Task: estimate the DD-PBE0 result for a single H substituting for one O in amorphous In–La oxide of composition In:La = 5:1 (averaged over sites) (remark: a learned potential made the glass; not checked against measurements).
Answer: ΔE per H for filling the vacancy from H2(g), q = 0 (empty) → +1 (filled), EF = E_CBM (negative = favorable) 0.03 eV and ΔE per H for filling the vacancy from H2(g), q = +2 (empty) → +1 (filled), EF = E_CBM (negative = favorable) -0.50 eV

Task: estimate the HSE06 (relaxed in HSE06) result for an O vacancy occupied by a single H atom in amorphous In-Al-Zn-O (In:Al:Zn = 3:1:2) (averaged over sites) (remark: a learned potential made the glass; not checked against measurements).
Answer: ΔE per H for filling the vacancy from H2(g), q = +2 (empty) → +1 (filled), EF = E_CBM (negative = favorable) -0.19 eV